Simulation summary

r²SCAN on HSE06 geometries gives a defect pair of a carbon-on-oxygen substitution and a lanthanum-on-hafnium substitution (C_O–La_Hf) in o-hafnium oxide in Pca2_1, No. 29 (charge 0, spin 1/2, on the O site with 4 Hf at a mean 2.18 Å, about C1 symmetry, nucleus: Hf with 6 O at 2.05 to 2.17 Å and 1 C at 2.57 Å, 2.57 Å from the atom with the most spin) (remark: the electron may be partly the host's own; the isotropic part lacks core polarization) a ¹⁷⁷Hf Fermi contact hyperfine interaction of 51.5 MHz and a ¹⁷⁷Hf anisotropic hyperfine parameter b (A∥ = a + 2b) of 7.61 MHz.